Computed values

## Hf4CN (Cmmm, no. 65), (0 1 0) face, thickness t = 11.3 Å
PBEsol results
vacuum work function: 3.50 eV

## ScIrAl2, (001) film, about 14 Å thick (on the ordered crystal's own axes), with Tl for the outermost Al
r²SCAN results
vacuum work function: 4.02 eV

## Ti3Se (Cmcm, no. 63), (0 1 0) face, thickness t = 14.1 Å
r²SCAN results
vacuum work function: 3.81 eV

## Ta3TiC4, (11-20) film, film thickness ~8 Å, {110}-oriented with respect to the parent cubic axes
HSE06 results
vacuum work function: 3.92 eV

## La6PSb5 (C2/m, no. 12), (0 1 0) face, thickness t = 20.3 Å
HSEsol results
vacuum work function: 3.91 eV

## Ca2AgIn (Fm-3m, no. 225), (1 1 0) face, thickness t = 7.9 Å
HISS results
vacuum work function: 3.35 eV

## MgYRh4Sb2 (R-3m, no. 166), (11-20) face, thickness t = 4.4 Å
HSE06 results
vacuum work function: 3.50 eV

## LaPt (Fm-3m, no. 225), (1 1 0) face, thickness t = 16.8 Å
r2SCAN+SOC results
vacuum work function: 3.14 eV

## FePtPdNi (I-4m2, no. 119), (1 0 0) face, thickness t = 5.7 Å
PBEsol results
vacuum work function: 4.98 eV

## SrVCoP2 (I-4m2, no. 119), (1 0 0) face, thickness t = 7.6 Å
vdW-DF-cx results
vacuum work function: 3.92 eV

## SrIrZn2 (P63/mmc, no. 194), (10-10) face, thickness t = 11.2 Å
MGGAC results
vacuum work function: 3.30 eV

## Sc3Au2Ga4 (C2/m, no. 12), (0 0 1) face, thickness t = 7.3 Å
HSE06 results
vacuum work function: 4.25 eV

## VNi (P4/nmm, no. 129), (1 0 0) face, thickness t = 8.8 Å
r2SCAN+rVV10 results
vacuum work function: 4.18 eV

## Mg5Cu (P-62m, no. 189), (10-10) face, thickness t = 18.4 Å
HSE06 results
vacuum work function: 3.41 eV

## Sc4CP2 (Pbam, no. 55), (0 1 0) face, thickness t = 15.5 Å
HSEsol results
vacuum work function: 2.72 eV

## Mn2Ga2Sn (P-3m1, no. 164), (0001) face, thickness t = 14.9 Å
optPBE-vdW results
vacuum work function: 4.58 eV